Computed values

Mo<sub>3</sub>Ir<sub>4</sub>Sn<sub>8</sub> (space group P-3m1) by DFT (r2SCAN) → E<sub>f</sub> -0.1 eV/atom
LiCaAuPb (space group F-43m) by DFT (r2SCAN) → E<sub>f</sub> -0.6 eV/atom
SrNCl (space group C2/m) by r2SCAN+rVV10 → E<sub>f</sub> -1.7 eV/atom
RbZn<sub>2</sub>AsTe (space group I4mm) by hybrid DFT (HSE06) → E<sub>f</sub> -0.6 eV/atom
CaYS2 (space group R-3m) by r2SCAN+rVV10 → E<sub>f</sub> -2.4 eV/atom
Rb<sub>2</sub>UO<sub>2</sub>Cl<sub>4</sub> (space group C2/m) by DFT (r2SCAN) → E<sub>f</sub> -2.5 eV/atom
LaPd2Ga3 (space group P6/mmm) by r2SCAN+rVV10 → E<sub>f</sub> -0.8 eV/atom
anti-K2NiF4-type Ca<sub>4</sub>P<sub>2</sub>O by r2SCAN+rVV10 → E<sub>f</sub> -1.9 eV/atom
Pt<sub>7</sub>Sn<sub>3</sub>Se<sub>12</sub> (space group P3m1) by hybrid DFT (HSE06) → E<sub>f</sub> -0.5 eV/atom
VO<sub>2</sub>F (space group Pc) by DFT-PBEsol → E<sub>f</sub> -2.5 eV/atom
KCu<sub>2</sub>F<sub>5</sub> (space group Cmmm) by DFT (r2SCAN) → E<sub>f</sub> -2.2 eV/atom
BaAg<sub>2</sub>Sb<sub>2</sub> (space group C2/m) by r2SCAN+rVV10 → E<sub>f</sub> -0.6 eV/atom
ThRh<sub>2</sub>B<sub>2</sub> (space group I4/mmm) by DFT (r2SCAN) → E<sub>f</sub> -0.7 eV/atom
La2Ir3Ga (space group R-3m) by DFT (r2SCAN) → E<sub>f</sub> -0.8 eV/atom
LiPt2S3 (space group P63mc) by r2SCAN+rVV10 → E<sub>f</sub> -0.7 eV/atom
Cs<sub>3</sub>VO<sub>4</sub> (space group I-43m) by r2SCAN+rVV10 → E<sub>f</sub> -2.3 eV/atom
TaGeSb (space group P4/nmm) by DFT (r2SCAN) → E<sub>f</sub> -0.2 eV/atom
LaCo<sub>2</sub>B<sub>2</sub>C (space group I4/mmm), spin polarisation off by DFT (r2SCAN) → E<sub>f</sub> -0.3 eV/atom
La<sub>2</sub>MnRhO<sub>6</sub> (space group C2/m) by DFT (r2SCAN) → E<sub>f</sub> -2.7 eV/atom
KNa<sub>2</sub>B<sub>3</sub>O<sub>6</sub> (space group Cc), spin polarisation off by DFT (r2SCAN) → E<sub>f</sub> -2.4 eV/atom
CuAu-ordered CuGaTe<sub>2</sub> by r2SCAN+rVV10 → E<sub>f</sub> -0.3 eV/atom [lab value: CuGaTe2 (I-42d): formation enthalpy -168.2 kJ/mol]
Li<sub>2</sub>ZrN<sub>2</sub> (space group P-3m1) by r2SCAN+rVV10 → E<sub>f</sub> -1.4 eV/atom
La<sub>5</sub>YF<sub>18</sub> (space group C2) by DFT (r2SCAN) → E<sub>f</sub> -4.5 eV/atom
RbLiCu2Cl4 (space group I222) by r2SCAN+rVV10 → E<sub>f</sub> -1.4 eV/atom
YBiTe2 (space group Cmcm) by vdW-DF-cx → E<sub>f</sub> -0.9 eV/atom
Ba<sub>5</sub>O<sub>4</sub>(O<sub>2</sub>) (space group Cm) by DFT-PBEsol → E<sub>f</sub> -2.4 eV/atom
RbY(SeO<sub>3</sub>)<sub>2</sub> (space group Pnma) by DFT (r2SCAN) → E<sub>f</sub> -1.9 eV/atom
Sr(NO3)2 (space group Pa-3) by r2SCAN+rVV10 → E<sub>f</sub> -1.2 eV/atom [lab value: formation enthalpy -1.126 eV/atom (298 K)]
Nowotny–Juza LiMgAs by DFT (r2SCAN) → E<sub>f</sub> -0.9 eV/atom
Si<sub>4</sub>CH<sub>3</sub>Cl (space group P3) by HSE06+D3 → E<sub>f</sub> -0.3 eV/atom
Li4ZnO3 (space group I-4m2) by r2SCAN+D4 → E<sub>f</sub> -1.9 eV/atom
LaAcCrS<sub>4</sub> (space group I4mm) by r2SCAN+rVV10 → E<sub>f</sub> -2.0 eV/atom